Computed values

Q: What does r2SCAN+U+rVV10 give for MnAlI₅ [C2/c]?
A: The energy of formation is -0.74 eV/atom.

Q: What does r2SCAN give for K₃CoMnS₃ [Pm]?
A: The density is 2.64 g/cm³, the energy above competing phases is 214 meV/atom, the cohesive energy is 3.38 eV/atom and the states at Fermi level is 0.22 per eV per atom.